Simulation summary

Calculations on a surface In atom (bonded to 4 O, and to F of the adsorbate; 1.2 Å below the adsorbate-free surface's top heavy atom) beside reacted MoF6 (split into F5MoO (with O from the slab, on In) and F (on In)) on fluorinated bixbyite In2O3(111), with 3.4 bridging F per nm² (coverage 0.56 per nm²) with r2SCAN ΔSCF on r2SCAN+rVV10 geometries (remark: its lab check passed, but had no case like this; other products may be lower) yield a ΔE_B(In 3d5/2) relative to the substrate line of 0.44 eV, an initial-state contribution to the In 3d5/2 core-level shift relative to the substrate peak of 0.26 eV and a screening component of the substrate-referenced indium 3d5/2 binding-energy shift of 0.18 eV.
With PBEsol ΔSCF on r2SCAN+rVV10 geometries, we obtain for a surface In atom (bonded to 3 P, and to N of the adsorbate; 0.1 Å below the adsorbate-free surface's top heavy atom) beside the adsorbed product of the step NH3 → NH2* + H* (NH3 dissociates at a bond to H) on bare InP(110) (coverage 0.68 per nm²) (remark: its lab check passed, but had no case like this; the product may have lower forms) a ΔE_B(In 3d5/2) relative to the substrate line of -0.29 eV.